Computed values

| compound | space group | system | theory | calculated minimum direct band gap [eV] |
|---|---|---|---|---|
| ordered Sn0.5Si0.5O2 | No. 65 | -4.5% biaxial strain parallel to (001), zero out-of-plane strain | GW (G0W0 from r2SCAN) | 6.206 |